First-principles data

Task: estimate the r2SCAN+D3(BJ) result for RbSrMg₄ (space group F4̄3m, no. 216) (remark: doubtful: it includes the strain energy of another functional's geometry).
Answer: formation energy per atom 0.09 eV atom⁻¹

Task: estimate the mBEEF result for Ge₂S₃ (space group R3̄, no. 148) (remark: doubtful: it includes the strain energy of another functional's geometry).
Answer: formation energy per atom -0.09 eV atom⁻¹

Task: estimate the MACE-MPA-0 (machine-learned potential) result for HfSn₂GeO₈ (space group P2/m, no. 10).
Answer: formation energy per atom -2.24 eV atom⁻¹

Q: What does PET-OMat-S (machine-learned potential) give for Pd3In2 (space group I4/mmm)?
A: The formation energy per atom is -0.48 eV atom⁻¹.

Q: What does vdW-DF-C09 give for VTaAl₆ (space group P4/mmm, no. 123) (remark: doubtful: it includes the strain energy of another functional's geometry)?
A: The formation energy per atom is -0.28 eV atom⁻¹.

Q: What does SevenNet-0 (machine-learned potential) give for NaOsF6 (space group R-3)?
A: The formation energy per atom is -2.01 eV atom⁻¹.

Task: estimate the DFT-LDA result for Ti₃Ni₃InGa₂ (space group Amm2, no. 38) (remark: doubtful: it includes the strain energy of another functional's geometry).
Answer: formation energy per atom -0.51 eV atom⁻¹

Q: What does rSCAN give for MgZn2Se3 (space group P63mc)?
A: The formation energy per atom is -1.04 eV atom⁻¹.

Q: What does DFT (PBEsol) give for Mg₃ZnO₄ (space group Pmmm, no. 47)?
A: The formation energy per atom is -2.43 eV atom⁻¹.

Q: What does DFT (r2SCAN) give for B4P2AsSb (space group P3m1)?
A: The formation energy per atom is -0.06 eV atom⁻¹.

Task: estimate the optPBE-vdW result for Sr₃Sc₂O₆ (space group I4/mmm, no. 139).
Answer: formation energy per atom -3.37 eV atom⁻¹

Task: estimate the rVV10 result for BiAsTe₃ (space group Cm, no. 8).
Answer: formation energy per atom -0.08 eV atom⁻¹